According to r2SCAN+rVV10, the ScF3(110) [Pm-3m]/Sb2S3(100) [Pnma] interface has a W_sep of 0.396 J/m2, a smallest cross-interface atomic separation of 2.81 angstrom and an interfacial dipole energy of 1.14 eV.
According to r2SCAN+rVV10, the Co2FeAl(110) [Fm-3m]/SrTiO3(110) [Pm-3m] interface has a smallest cross-interface atomic separation of 1.89 angstrom and an interfacial dipole energy of 0.840 eV.
At the r2SCAN+rVV10 level, the CaMg2N2(0001) [P-3m1]/Ba2SnO4(001) [I4/mmm] interface shows a W_sep of 0.683 J/m2, a smallest cross-interface atomic separation of 2.08 angstrom and an interfacial dipole energy of 1.64 eV.
At the r2SCAN+rVV10 level, P63mc CdS(11-20) on P42/mnm MnF2(110) shows a W_sep of 0.702 J/m2, a smallest cross-interface atomic separation of 2.30 angstrom and an interfacial dipole energy of -0.428 eV.